Calculated properties

1. MgYNi2Ga2 (P-3m1): rev-vdW-DF2 ΔEf -0.52 eV atom⁻¹
2. yttrium carbide YC8 (#191): optB86b-vdW ΔEf -0.04 eV atom⁻¹
3. MgIn2Te4 (I4/m): LDA ΔEf -0.36 eV atom⁻¹
4. RbIBr (#12): MACE-MPA-0 (machine-learned potential) ΔEf -1.36 eV atom⁻¹
5. Zr4CdAg (P4/mmm): rMS-RPBEl ΔEf -0.14 eV atom⁻¹
6. barium silver germanide BaAgGe (#129): PET-OMat-S (machine-learned potential) ΔEf -0.35 eV atom⁻¹
7. BiIn6SbTe4 (#12): HSE06 ΔEf -0.24 eV atom⁻¹
8. chromium tungsten antimonide Cr3WSb8 (#89): LDA (remark: doubtful: it includes the strain energy of another functional's geometry) ΔEf 0.28 eV atom⁻¹